Task: estimate the r²SCAN result for ThFe4Al8 [I4/mmm] (remark: doubtful: it includes the strain energy of another functional's geometry).
Answer: heat of formation -0.3 eV atom⁻¹

Q: What does PET-OMat-S (machine-learned potential) give for ordered PbSe0.25S0.75 [Pm-3m] (remark: without LO-TO splitting)?
A: The ω_max(Γ) is 98 1/cm.